First-principles data

We ran HSE06 hybrid DFT on a V_Ca⁰ center in monoclinic CaGeP₂O₈ (space group No. 15) (supercell of 48 atoms) and found that its calculated widest DOS gap near the Fermi level E_F is 5.605 eV, its calculated occupied-unoccupied gap is 0.436 eV, its total magnetic moment per cell is 2 μ_B and its max. atomic spin moment m_s is 0.423 μ_B.
When a Li_Zn center in cubic ZnInSn (space group No. 216) (substituted fraction x = 1/8) is calculated with HSE06 hybrid DFT, the substitutional energy is -0.7 eV.
We ran r2SCAN meta-GGA on a Ni_In center in WZ indium phosphide (substituted fraction x = 1/18) and found that its unit-cell parameter a is 4.136 angstrom, its c is 6.786 angstrom, its average distance from the dopant site to its 4 nearest neighbors is 2.281 angstrom and its relative variation of the volume per atom is -2.241 %.
When a P_Sb center in trigonal Ba₆PtSb₂ (space group No. 157) (substituted fraction x = 1/6) is calculated with HSE06 hybrid DFT, the DOS within ~0.4 eV of E_F is 0.712 states/eV per atom.